A (10-3)-oriented surface of Co2Zr6N (P21/c) (nonmagnetic calculation) was studied in r2SCAN, where its WF equals 3.75 eV.
Within r2SCAN, a (10-12)-oriented surface of Al2Nb (P63/mmc) is found to have a WF of 4.32 eV.
A (104)-oriented surface of Al4FeMn3 (P4/mmm) was studied in r2SCAN, where its WF equals 4.61 eV.
Within r2SCAN, the (123) surface of Co5Ga6 (Immm) is found to have a WF of 4.72 eV.
Within r2SCAN, a (30-31)-oriented surface of CaCu5-type Cu5Sr is found to have a WF of 3.42 eV.
A (20-21)-oriented surface of Sn2InFe3 (P6/mmm) was studied in r2SCAN, where its WF equals 4.23 eV.
A (101)-oriented surface of Pt2NiCo (P4/mmm) was studied in r2SCAN, where its WF equals 4.77 eV.
Within r2SCAN, a (0001)-oriented surface of AlSc2 (P63/mmc) is found to have a WF of 3.04 eV.
Within r2SCAN, a (10-14)-oriented surface of Hf4UN5 (R-3m) is found to have a WF of 2.88 eV.
Within r2SCAN, a (-111)-oriented surface of Ni7CoSi8 (P-1) (nonmagnetic calculation) is found to have a WF of 4.67 eV.
Within r2SCAN, a (221)-oriented surface of IrTi2B2 (Pnnm) is found to have a WF of 4.44 eV.
Within r2SCAN, the (010) surface of NiPt5 (Cmmm) is found to have a WF of 5.58 eV.
Within r2SCAN, a (110)-oriented surface of WVTa (P4/nmm) is found to have a WF of 4.82 eV.
Within LDA, a (001)-oriented surface of Zr3Y2Ge4 (Pnma) is found to have a WF of 3.97 eV.
A (100)-oriented surface of ZnRhY2 (P21/m) was studied in r2SCAN, where its WF equals 2.89 eV.
A (01-15)-oriented surface of AlCo3Lu2 (R-3m) was studied in r2SCAN, where its WF equals 3.62 eV.
A (100)-oriented surface of rocksalt titanium mononitride (Fm-3m) was studied in r2SCAN, where its WF equals 2.74 eV. In the lab, TiN (Fm-3m) shows a work function of 3.75 eV.
A (11-20)-oriented surface of TaRaS3 (P63/mmc) was studied in r2SCAN+rVV10, where its WF equals 3.76 eV.
The (10-11) surface of Ti2Ni3Si (P63/mmc) was studied in r2SCAN, where its WF equals 3.79 eV.
The (110) surface of MgAu7 (Fm-3m) was studied in r2SCAN+rVV10, where its WF equals 4.84 eV.
Within r2SCAN+rVV10, the (103) surface of Sc2Ge (Pnma) is found to have a WF of 3.47 eV.
Within r2SCAN, a (10-14)-oriented surface of SnGaSr (P63/mmc) is found to have a WF of 3.69 eV.
Within r2SCAN, a (10-12)-oriented surface of TlHf2N (P63/mmc) is found to have a WF of 3.86 eV.
Within r2SCAN, a (10-11)-oriented surface of Sn6Fe6Tm (P6/mmm) is found to have a WF of 4.42 eV.